1. monoclinic Y6SnP2Se3 in C2/m, No. 12: r2SCAN worst-axis resistivity scaling figure of merit ρ_0 × λ 30.9 ×10⁻¹⁶ Ω m²
2. α-ScO(OH): r2SCAN r2SCAN band gap without spin-orbit coupling 5.22 eV
3. monoclinic Y2Au2In3 in C2/m, No. 12: r2SCAN ε_2^inter(3 eV) 12, ε_2^inter(5 eV) 6.5
4. KSO3Cl in Pnma: HSE06 calculated direct band gap 6.09 eV, calculated band gap with SOC 6.08 eV
5. monoclinic Pd4Pt5Zn2 in C2/m, No. 12: r2SCAN shear modulus μ 57.1 GPa, Young's modulus E 157 GPa, Poisson's ratio 0.38, ρ 15.7 g cm⁻³, bulk modulus −V(∂P/∂V) 212 GPa, A_U 0.85
6. hexagonal WH in P6_3/mmc, No. 194: r2SCAN optical absorption per unit volume of a small spherical particle in water between 400 and 700 nm 9.9 μm²/μm³, optical absorption per unit volume of a small spherical particle in water between 700 and 1350 nm 5.3 μm²/μm³
7. monoclinic KAgZrS3 in P2_1/m, No. 11: HSE06 calculated direct band gap 1.74 eV, calculated band gap with SOC 1.65 eV
8. orthorhombic TmAlSi in Cmcm, No. 63: r2SCAN mean atoms-in-molecules (AIM) basin volume for Tm 15.9 Å^3, mean atoms-in-molecules (AIM) basin volume for Al 13.0 Å^3, mean atoms-in-molecules (AIM) basin volume for Si 27.5 Å^3
9. monoclinic Ca4PAt5 in C2/m, No. 12: r2SCAN+rVV10 mean atoms-in-molecules (AIM) basin volume for Ca 14.9 Å^3, mean atoms-in-molecules (AIM) basin volume for P 41.8 Å^3, mean atoms-in-molecules (AIM) basin volume for At 54.0 Å^3
10. tetragonal RuRh4In5 in P4/mmm, No. 123: r2SCAN ε_2^inter(3 eV) 11, ε_2^inter(5 eV) 8.5
11. monoclinic BaAlB4O8(OH)·H2O in C2/c, No. 15: r2SCAN conduction-band density-of-states effective mass 0.58 m0, conduction band effective density of states N_c at 300 K 1.1e+19 cm^-3, energy separation to the next conduction band 0.25 eV, hole effective mass m_h* 15 m0, density of states effective mass of holes 14 m0, effective valence band density of states (300 K) 1.4e+21 cm^-3
12. TlMnSnCl5 in C2/c: r2SCAN+U+rVV10 shifted to the HSE06 gap refractive index (589 nm, nearly ⊥ ab plane) 1.99, refractive index at 589 nm in a direction 6° from the a axis 2.00, refractive index at 589 nm for light polarized along b 2.03
13. trigonal KPbLaBr6 in P-31c, No. 163: r2SCAN+rVV10 C11 27.0 GPa, C12 17.8 GPa, C13 11.7 GPa, C33 15.6 GPa, C44 5.9 GPa, C15 2.2 GPa
14. EuMgRh in P-62m: r2SCAN Drude plasma energy ħΩ_p 2.22 eV, v_F,rms 2.02 ×10⁵ m/s, λ × ρ_0 24.5 ×10⁻¹⁶ Ω m², minimum unscreened plasma frequency 2.11 eV, maximum plasma energy ħω_p 2.41 eV, ρλ along the most favorable axis 20.7 ×10⁻¹⁶ Ω m²
15. MgVRuRh in F-43m: r2SCAN ε_2^inter(3 eV) 25, ε_2^inter(5 eV) 8.1
16. monoclinic Cm4Po3S4 in C2/m, No. 12: r2SCAN+rVV10 Cm 6d orbital occupancy per atom 1.9, Cm 5f orbital occupancy per atom 7.1, occupied Cm 5f band center relative to the VBM -2.89 eV, electron occupation of the 6p subshell per polonium atom 4.3, occupied Po 6p band center relative to the valence band maximum -1.71 eV, electron occupation of the 3p subshell per sulfur atom 4.6
17. tetragonal NbZnGa2 in I-4m2, No. 119: r2SCAN bare conduction-electron plasma energy E_p 4.39 eV, smallest eigenvalue of the unscreened plasma frequency tensor 4.31 eV, energy of the lowest plasmon mode 15.83 eV, total solar absorptance of an opaque surface 52 %, light transmittance τ_v of a 10 nm layer 29 %, spectral extent of optical hyperbolicity 0.00 eV
18. tetragonal Ti4IrAu in P4/mmm, No. 123: r2SCAN (remark: metallic, and in good metals electrons carry most of the heat) electronic thermal conductivity from the Wiedemann–Franz law at 300 K 15 W/m-K, Pugh ratio (K/G) 2.15, longitudinal wave velocity 5.18 km/s, transverse elastic wave velocity v_t 2.78 km/s, average elastic wave velocity v_m 3.10 km/s, Debye temp. 365 K, minimum lattice thermal conductivity κ_min 0.93 W/m-K
19. monoclinic MnV2Br6 in C2/m, No. 12: r2SCAN+U+rVV10 electron occupation of the 3d subshell per manganese atom 5.2, occupied Mn 3d band center relative to the valence band maximum -4.11 eV, electron occupation of the 3d subshell per vanadium atom 3.7, occupied V 3d band center relative to the valence band maximum -0.91 eV, electron occupation of the 4p subshell per bromine atom 5.5, occupied Br 4p band center relative to the valence band maximum -3.27 eV
20. tetragonal Ti2TaRu5B2 in P4/mbm, No. 127: r2SCAN d_NN(Ru–B) 2.18 angstrom, d_NN(Ta–Ru) 2.61 angstrom, d_NN(Ti–B) 2.66 angstrom
21. monoclinic K2HgNpS4 in P2/m, No. 10: r2SCAN+rVV10 conduction-band effective mass along b 4.3 m0, electron mass parallel to the a-axis 7.1 m0
22. La3S4 in I-43d: r2SCAN ⟨q_Bader⟩(La) 1.80 e, ⟨q_Bader⟩(S) -1.35 e
23. Sr8Rh3TiO16 in I-42m: r2SCAN net magnetic moment μ 0.11 Bohr magnetons per atom
24. monoclinic C10H12MnN2O8S2 in P2_1/c, No. 14: r2SCAN+rVV10 electron occupation of the 2p subshell per carbon atom 2.6, occupied C 2p band center relative to the valence band maximum -5.83 eV, electron occupation of the 2p subshell per oxygen atom 4.9, occupied O 2p band center relative to the valence band maximum -5.00 eV, electron occupation of the 3p subshell per sulfur atom 1.3, occupied S 3p band center relative to the valence band maximum -8.02 eV